Formula	Case	Functional	Remark	Result
clean TiN (100) facet	reaction [C4H7O2]* + Ru(tmm)(CO)3 → [C4H7O2]Ru(tmm)(CO)2* + CO (Ru(tmm)(CO)3 = tricarbonyl(trimethylenemethane)ruthenium) at a full inhibitor layer of butanoic acid (bound by nPrCOOH → C4H7O2* + ½ H2; 5.6 per nm²), less one molecule per cell,, lateral cell area 1.78 nm², under 10 Pa of gas	transition-state theory on optB88-vdW//r²SCAN+rVV10	not checked against measurements; from a constrained structure, not a true saddle; its electronic state is in doubt; with estimated vibrations	lg(k/s⁻¹) for the reaction starting from the adsorbed state, 250 °C -32.2
amorphous SiO2 with 4.1 OH per nm²	dicobalt hexacarbonyl tert-butylacetylene adsorbed on a full inhibitor layer of (dimethylamino)trimethylsilane (bound by SiMe3(NMe2) + H* → SiC3H9* + C2H7N; 2.8 per nm²), 1.45 nm² cell, gas at 10 Pa	transition-state theory on HSE06-D3(BJ)//r²SCAN+rVV10	not checked against measurements; one patch of a glass that a learned potential made; the slab has a lower form; with estimated vibrations	log10 of the equilibrium fractional coverage of the molecular (non-dissociated) precursor state at 250 °C, ignoring its reactions -9.4
bare Ru(0001)	HfCl4 adsorbed on a full inhibitor layer of 1-octanethiol (bound by OctSH → C8H17S* + ½ H2; 5.7 per nm²), less one molecule per cell,, 1.57 nm² cell	rev-vdW-DF2//r²SCAN+rVV10	not checked against measurements; it binds more strongly between the inhibitors; the reference layer relaxed to a lower form	molecular adsorption energy, E(surface + molecule) − E(surface) − E(molecule) -0.31 eV
amorphous HfO2 with 6.7 OH per nm²	tetrakis(ethylmethylamido)hafnium adsorbed on a full inhibitor layer of ethanol (bound by EtOH + OH* → C2H5O* + H2O; 5.9 per nm²), less one molecule per cell,, 1.19 nm² cell	HSE06-D3(BJ)//r²SCAN+rVV10	not checked against measurements; crowded by its periodic images; one patch of a glass that a learned potential made	molecular adsorption energy, E(surface + molecule) − E(surface) − E(molecule) -1.08 eV
Cu(111) (clean surface)	reaction HfCl4 → HfCl3* + Cl* at a full inhibitor layer of butanoic acid (bound by nPrCOOH → C4H7O2* + ½ H2; 6.1 per nm²), less one molecule per cell,, lateral cell area 1.48 nm², under 10 Pa of gas	transition-state theory on rev-vdW-DF2//r²SCAN+rVV10	not checked against measurements; from a constrained structure, not a true saddle; the inhibitors move aside, over an unknown barrier; the top may be a constrained point on the way into the layer; with estimated vibrations	activation energy for reaction out of the adsorbed state from the Arrhenius equation at 250 °C 0.95 eV; lg(k/s⁻¹) for the reaction starting from the adsorbed state, 250 °C 2.9; decadic logarithm of the reverse reaction rate constant, k in s⁻¹, at 250 °C -6.7; log10 of the fraction of impinging molecules that react at 250 °C -11.9
bare W(110)	reaction Mo(PhEt)2 → C16H19Mo* + H* (by C-H scission; Mo(PhEt)2 = bis(ethylbenzene)molybdenum) at a full inhibitor layer of aniline (bound by aniline → C6H6N* + ½ H2; 2.7 per nm²), less one molecule per cell,, 1.48 nm² cell	rev-vdW-DF2//r²SCAN+rVV10	not checked against measurements; a structure isn't fully relaxed	energy of the transition state with respect to the separated reactants -0.51 eV; TS energy on the inhibited surface relative to that on the uninhibited surface, each at its best site 2.74 eV; ΔE, separated reactants → adsorbed products -1.45 eV
β-Si3N4(0001) with 6.0 Cl and 6.0 NH per nm²	reaction MoF6 → MoF5(Cl)* + F* (in which the surface's Si-Cl bond parts, with what it took from the surface in brackets), 1.50 nm² cell, gas at 10 Pa	transition-state theory on r²SCAN+rVV10	this method missed its lab check on sticking probabilities; a product has no bond to the surface, and might desorb	decadic logarithm of the reverse reaction rate constant, k in s⁻¹, at 250 °C -9.6